DFT results

## Ir-Al compound IrAl$_{3}$ (Pnma), (010) surface plane, film thickness 11.5 Å
sX-LDA results
work function Φ: 3.9 eV

## Co-Pt-Ni-Rh compound Co$_{4}$Pt$_{4}$NiRh$_{5}$ (Pm)
SevenNet-l3i5 (machine-learned potential) results
Hill-averaged shear modulus G$_{H}$: 76.25 GPa
E$_{VRH}$: 207.7 GPa
ω$_{max}$(Γ) of the simulation cell: 298.8 cm-1
E$_{mix}$ (ref. Co$_{2}$Pt$_{2}$Ni$_{3}$ and Co$_{2}$Pt$_{2}$Rh$_{3}$, both R3m): -5.647 meV atom⁻¹
Poisson's ratio ν$_{H}$ in the Hill approximation: 0.362
polycrystalline longitudinal sound velocity: 5.034 km/s

## silver tin antimonide AgSn$_{4}$Sb$_{5}$ (I4/mmm)
PET-OMat-S (machine-learned potential) results
remark: without LO-TO splitting
ω$_{max}$(Γ): 141 cm-1

## Y-Hf-Zn compound Y$_{2}$Hf$_{3}$Zn$_{2}$ (R3m), substitutional cadmium on the zinc site (next to 4 Hf, 4 Y and 3 Zn), on 1 of 8 sublattice sites
r²SCAN+D3(BJ)-ATM+SOC results
density of electronic states g(E) within roughly 0.4 eV on either side of the Fermi level: 0.665 states/eV per atom

## ordered Mg$_{0.2}$Zn$_{0.1}$Hg$_{0.7}$S$_{0.6}$Se$_{0.4}$ (C2)
PET-OMat-S (machine-learned potential) results
Hill-averaged shear modulus G$_{H}$: 16.38 GPa
E$_{VRH}$: 44.12 GPa
ω$_{max}$(Γ) of the simulation cell: 296.1 cm-1
E$_{mix}$ (ref. MgZn$_{4}$S$_{3}$Se$_{2}$ and MgHg$_{4}$S$_{3}$Se$_{2}$, both I-4m2): 0.680 meV atom⁻¹
Poisson's ratio ν$_{H}$ in the Hill approximation: 0.347
polycrystalline longitudinal sound velocity: 3.344 km/s

## yttrium scandium aluminum nitride YSc$_{2}$AlN$_{4}$ (R-3m), neutral scandium-on-yttrium antisite, 32-atom simulation cell, with respect to the elemental phases
hybrid DFT (HSE06) results
remark: doubtful: it includes the strain energy of another functional's geometry
formation energy: -0.8 eV

## InAl3P3As (Pmm2), C substituting for P (site 3 of 3), 1 in 12
WC results
calculated largest eigenvalue gap in the neighborhood of the Fermi level: 1.110 eV
calculated HOMO-LUMO energy gap ΔE$_{HL}$: 0.000 eV

## Cd$_{4}$Mg$_{2}$S$_{3}$Se$_{3}$ (P3m1), neutral selenium vacancy (next to 3 Cd and 1 Mg), 48-atom simulation cell, with respect to the elemental phases
DFT (r2SCAN) results
formation energy: 3.2 eV